Ru2Al3 [I4/mmm], Os2Al3-type structure, in shear on (110) along [1-10], other stresses relaxed by r2SCAN (remark: not checked against measurements) => engineering shear strain γm corresponding to the stress maximum 18.6 %